HSE06 predicts that the point defect Na_Al in AlN (charge +2, spin 1, about C3v symmetry, nucleus: Al with 4 N at 1.86 to 1.92 Å, 1.92 Å from the atom with the most spin, mean of 3 alike) (remark: the ground state is unsure; may be spin-contaminated) has an e²qQ/h of ²⁷Al of 7.20 MHz, an electric field gradient asymmetry parameter of 0.42, an atomic spin population (Voronoi partitioning) of -0.002 electrons, a net s-electron spin within the atom's projector augmented-wave sphere of -0.003 electrons, a site-projected net spin of p character (PAW sphere) of -0.005 electrons and an atomic d spin population ρ_d (PAW sphere) of 0.003 electrons.

DD-PBE0 on HSE06 geometries gives the (Cl_O–C_Al) defect complex in α-Al2O3 (charge +1, spin 1/2, about C1 symmetry, nucleus: Al with 6 O at 1.81 to 2.04 Å, 3.03 Å from the atom with the most spin) an e²qQ/h of ²⁷Al of 3.83 MHz and an atomic spin population (Voronoi partitioning) of 0.007 electrons.